Task: estimate the PBE+D3(BJ) result for SiC [P-6m2] (remark: doubtful: it includes the strain energy of another functional's geometry).
Answer: E − E(P3m1) 1252 meV per atom